DFT results

When LaCr2CmO6 [Pmc21] is calculated with r2SCAN+U shifted to the HSE06 gap, the onset of direct absorption at 1 per μm is 4.61 eV, the computed onset above band gap is 0.26 eV, the onset of direct absorption at 10 per μm is 5.16 eV, the direct absorption at 589 nm is 0.00 per μm and the efficiency of an ideal solar cell 0.5 μm thick by direct absorption is 0.0 %.
When C18H13Br3N2O [P-1] is calculated with r2SCAN+rVV10 shifted to the HSE06 gap, the onset of direct absorption at 1 per μm is 3.35 eV, the computed onset above band gap is 0.07 eV, the onset of direct absorption at 10 per μm is 3.38 eV, the direct absorption at 589 nm is 0.00 per μm and the efficiency of an ideal solar cell 0.5 μm thick by direct absorption is 1.7 %.
When Cs3Cr2H9 [P63/mmc] is calculated with r2SCAN shifted to the HSE06 gap, the onset of direct absorption at 1 per μm is 4.77 eV, the computed onset above band gap is 0.01 eV, the onset of direct absorption at 10 per μm is 4.83 eV, the direct absorption at 589 nm is 0.00 per μm and the efficiency of an ideal solar cell 0.5 μm thick by direct absorption is 0.0 %.
We ran r2SCAN shifted to the HSE06 gap on NaAcTi2O6 [Imm2] and found that its onset of direct absorption at 1 per μm is 3.70 eV, its computed onset above band gap is 0.21 eV, its onset of direct absorption at 10 per μm is 4.06 eV, its direct absorption at 589 nm is 0.00 per μm and its efficiency of an ideal solar cell 0.5 μm thick by direct absorption is 0.7 %.
When lead tetragermanate (PbGe4O9) [P321] is calculated with r2SCAN shifted to the HSE06 gap, the onset of direct absorption at 1 per μm is 5.26 eV, the computed onset above band gap is 0.15 eV, the onset of direct absorption at 10 per μm is 5.70 eV, the direct absorption at 589 nm is 0.00 per μm and the efficiency of an ideal solar cell 0.5 μm thick by direct absorption is 0.0 %.
When MgBe2S3 [Cc] is calculated with r2SCAN shifted to the HSE06 gap, the onset of direct absorption at 1 per μm is 5.18 eV, the computed onset above band gap is 1.07 eV, the onset of direct absorption at 10 per μm is 5.93 eV, the direct absorption at 589 nm is 0.00 per μm and the efficiency of an ideal solar cell 0.5 μm thick by direct absorption is 0.0 %.
When CaZr(AsO4)2 [C2/m] is calculated with r2SCAN shifted to the HSE06 gap, the onset of direct absorption at 1 per μm is 6.05 eV, the computed onset above band gap is 1.10 eV, the onset of direct absorption at 10 per μm is 6.47 eV, the direct absorption at 589 nm is 0.00 per μm and the efficiency of an ideal solar cell 0.5 μm thick by direct absorption is 0.0 %.
When Sn2B2O5 [P1] is calculated with r2SCAN shifted to the HSE06 gap, the onset of direct absorption at 1 per μm is 3.43 eV, the computed onset above band gap is 0.24 eV, the onset of direct absorption at 10 per μm is 4.05 eV, the direct absorption at 589 nm is 0.00 per μm and the efficiency of an ideal solar cell 0.5 μm thick by direct absorption is 1.7 %.
When BaB2TeO6 [R-3] is calculated with r2SCAN shifted to the HSE06 gap, the onset of direct absorption at 1 per μm is 3.83 eV, the computed onset above band gap is 0.00 eV, the onset of direct absorption at 10 per μm is 4.00 eV, the direct absorption at 589 nm is 0.00 per μm and the efficiency of an ideal solar cell 0.5 μm thick by direct absorption is 0.2 %.
We ran r2SCAN+rVV10 shifted to the HSE06 gap on C4H12Cl2FeO4 [P21/c] and found that its onset of direct absorption at 1 per μm is 5.87 eV, its computed onset above band gap is 1.77 eV, its onset of direct absorption at 10 per μm is 6.85 eV, its direct absorption at 589 nm is 0.00 per μm and its efficiency of an ideal solar cell 0.5 μm thick by direct absorption is 0.0 %.
We ran r2SCAN shifted to the HSE06 gap on Rb3RhF6 [C2/m] and found that its onset of direct absorption at 1 per μm is 4.80 eV, its computed onset above band gap is 0.09 eV, its onset of direct absorption at 10 per μm is 8.07 eV, its direct absorption at 589 nm is 0.00 per μm and its efficiency of an ideal solar cell 0.5 μm thick by direct absorption is 0.0 %.
When Rb3ClF2 [Immm] is calculated with r2SCAN+rVV10 shifted to the HSE06 gap, the onset of direct absorption at 1 per μm is 6.64 eV, the computed onset above band gap is 0.24 eV, the onset of direct absorption at 10 per μm is 7.39 eV, the direct absorption at 589 nm is 0.00 per μm and the efficiency of an ideal solar cell 0.5 μm thick by direct absorption is 0.0 %.
We ran r2SCAN+rVV10 shifted to the HSE06 gap on C14H15FeNO2 [P21] and found that its onset of direct absorption at 1 per μm is 4.62 eV, its computed onset above band gap is 0.02 eV, its onset of direct absorption at 10 per μm is 4.71 eV, its direct absorption at 589 nm is 0.00 per μm and its efficiency of an ideal solar cell 0.5 μm thick by direct absorption is 0.0 %.
When neodymium oxybromide (NdOBr) [P4/nmm] is calculated with r2SCAN shifted to the HSE06 gap (remark: 4f levels left out), the onset of direct absorption at 1 per μm is 6.08 eV, the computed onset above band gap is 0.44 eV, the onset of direct absorption at 10 per μm is 6.23 eV, the direct absorption at 589 nm is 0.00 per μm and the efficiency of an ideal solar cell 0.5 μm thick by direct absorption is 0.0 %.
We ran r2SCAN shifted to the HSE06 gap on CsCO2N6 [P21/c] and found that its onset of direct absorption at 1 per μm is 4.51 eV, its computed onset above band gap is 0.01 eV, its onset of direct absorption at 10 per μm is 4.54 eV, its direct absorption at 589 nm is 0.00 per μm and its efficiency of an ideal solar cell 0.5 μm thick by direct absorption is 0.0 %.
We ran r2SCAN shifted to the HSE06 gap on rubidium neodymium tetraphosphate (RbNdP4O12) [P21/c] (remark: 4f levels left out) and found that its onset of direct absorption at 1 per μm is 7.96 eV, its computed onset above band gap is 0.48 eV, its onset of direct absorption at 10 per μm is 8.28 eV, its direct absorption at 589 nm is 0.00 per μm and its efficiency of an ideal solar cell 0.5 μm thick by direct absorption is 0.0 %.
When Cs3ScF6 [P21/c] is calculated with r2SCAN shifted to the HSE06 gap, the onset of direct absorption at 1 per μm is 8.76 eV, the computed onset above band gap is 0.27 eV, the onset of direct absorption at 10 per μm is 9.20 eV, the direct absorption at 589 nm is 0.00 per μm and the efficiency of an ideal solar cell 0.5 μm thick by direct absorption is 0.0 %.
When RbPuGe2Cl8 [P-1] is calculated with r2SCAN+rVV10 shifted to the HSE06 gap, the onset of direct absorption at 1 per μm is 3.62 eV, the computed onset above band gap is 0.31 eV, the onset of direct absorption at 10 per μm is 5.14 eV, the direct absorption at 589 nm is 0.00 per μm and the efficiency of an ideal solar cell 0.5 μm thick by direct absorption is 0.5 %.
We ran r2SCAN+rVV10 shifted to the HSE06 gap on Pb3In2Cl8 [C2/m] and found that its onset of direct absorption at 1 per μm is 2.92 eV, its computed onset above band gap is 0.08 eV, its onset of direct absorption at 10 per μm is 3.61 eV, its direct absorption at 589 nm is 0.00 per μm and its efficiency of an ideal solar cell 0.5 μm thick by direct absorption is 5.1 %.
When Pb3I4Br2 [R-3m] is calculated with r2SCAN+rVV10 shifted to the HSE06 gap, the onset of direct absorption at 1 per μm is 3.30 eV, the computed onset above band gap is 0.40 eV, the onset of direct absorption at 10 per μm is 3.80 eV, the direct absorption at 589 nm is 0.00 per μm and the efficiency of an ideal solar cell 0.5 μm thick by direct absorption is 2.8 %.
We ran r2SCAN shifted to the HSE06 gap on YAgW2O8 [P2/c] and found that its onset of direct absorption at 1 per μm is 3.55 eV, its computed onset above band gap is 0.26 eV, its onset of direct absorption at 10 per μm is 3.78 eV, its direct absorption at 589 nm is 0.00 per μm and its efficiency of an ideal solar cell 0.5 μm thick by direct absorption is 1.0 %.
When CsZnMnF6 [Imma] is calculated with r2SCAN+U shifted to the HSE06 gap, the onset of direct absorption at 1 per μm is 3.68 eV, the computed onset above band gap is 0.10 eV, the onset of direct absorption at 10 per μm is 4.93 eV, the direct absorption at 589 nm is 0.00 per μm and the efficiency of an ideal solar cell 0.5 μm thick by direct absorption is 0.5 %.
When lithium hydroxide (LiOH) [P4/nmm] is calculated with r2SCAN+rVV10 shifted to the HSE06 gap, the onset of direct absorption at 1 per μm is 6.15 eV, the computed onset above band gap is 0.00 eV, the onset of direct absorption at 10 per μm is 6.84 eV, the direct absorption at 589 nm is 0.00 per μm and the efficiency of an ideal solar cell 0.5 μm thick by direct absorption is 0.0 %.
We ran r2SCAN+U+rVV10 shifted to the HSE06 gap on MnI2·2H2O [C2/m] and found that its onset of direct absorption at 1 per μm is 4.52 eV, its computed onset above band gap is 0.26 eV, its onset of direct absorption at 10 per μm is 5.03 eV, its direct absorption at 589 nm is 0.00 per μm and its efficiency of an ideal solar cell 0.5 μm thick by direct absorption is 0.0 %.